Simulation summary

When Zn<sub>2</sub>MgBa<sub>3</sub>B<sub>3</sub>O<sub>9</sub>F<sub>3</sub> (R3, No. 146) is calculated with r2SCAN0 (remark: doubtful: it includes the strain energy of another functional's geometry), the energy of mixing from BaZnBO3F and BaMgBO3F in the P-6 structure is -1.649 meV/atom.